Computed values

Within r²SCAN, Li4Co3OF8 [Cm] (-1% biaxial strain in the (100) plane) is found to have a net magnetization of 0.56 μ_B/atom.
Within LDA, beta-indium(III) selenide (remark: doubtful) is found to have a mean density of states in a window of roughly ±0.2 eV centred on E_F of 0.131 states/eV per atom.